{"formula": "wurtzite GaN", "sg": "P63mc", "case": "interstitial Ti, charge +1, spin 3/2, about C3v symmetry, nucleus: N with 4 Ga at 1.92 to 2.05 Å and 1 Ti at 2.18 Å, 2.18 Å from the atom with the most spin, mean of 3 alike", "xc": "DD-PBE0 on HSE06 geometries", "remark": "the ground state is unsure", "¹⁴N Fermi contact hyperfine constant [MHz]": 2.52, "¹⁴N anisotropic hyperfine constant b (A∥ = a + 2b) [MHz]": -0.91, "¹⁴N nuclear quadrupole coupling constant [MHz]": 0.22, "Voronoi spin population of the atom [electrons]": 0.131}
{"formula": "β-Si3N4", "sg": "P63/m, #176", "case": "aluminum replacing silicon (Al_Si), charge 0, spin 1/2, about Cs symmetry, nucleus: N with 3 Si at 1.74 to 1.76 Å, 2.82 Å from the atom with the most spin, mean of 2 alike", "xc": "r2SCAN on HSE06 geometries", "remark": "in a test radical the isotropic part was over 25% off the all-electron value", "¹⁴N Fermi contact hyperfine constant [MHz]": 9.04, "¹⁴N anisotropic hyperfine constant b (A∥ = a + 2b) [MHz]": 6.41}
{"formula": "wurtzite AlN", "sg": "P63mc, #186", "case": "vacancy–oxygen defect pair (Va_Al–O_N), charge +1, spin 3/2, about Cs symmetry, nucleus: N with 3 Al at 1.88 to 1.90 Å, with the most spin, mean of 3 alike", "xc": "r2SCAN on HSE06 geometries", "remark": "a state with opposed spins is lower; the ground state is unsure; in a test radical the isotropic part was over 25% off the all-electron value", "¹⁴N Fermi contact hyperfine constant [MHz]": 16.4, "¹⁴N anisotropic hyperfine constant b (A∥ = a + 2b) [MHz]": 12.5}
{"formula": "orthorhombic Si2N2O", "sg": "Cmc21, #36", "case": "hydrogen–nitrogen defect pair (H_i–N_O), charge +1, spin 1/2, about Cs symmetry, nucleus: N with 3 Si at 1.70 to 1.74 Å, 2.74 Å from the atom with the most spin, mean of 2 alike", "xc": "r2SCAN on HSE06 geometries", "remark": "in a test radical the isotropic part was over 25% off the all-electron value", "¹⁴N Fermi contact hyperfine constant [MHz]": 2.62, "¹⁴N anisotropic hyperfine constant b (A∥ = a + 2b) [MHz]": 3.18}